- gaseous Ti(NMe2)3(SMe), name: tris(dimethylamido)(methanethiolato)titanium: ωB97X-D3(BJ) Hirshfeld atomic charge of Ti 0.44 e, minimum Hirshfeld fragment charge q(NMe₂) of one dimethylamido ligand -0.08 e, highest net Hirshfeld charge of any dimethylamide ligand -0.05 e, Hirshfeld charge of the methanethiolato ligand -0.22 e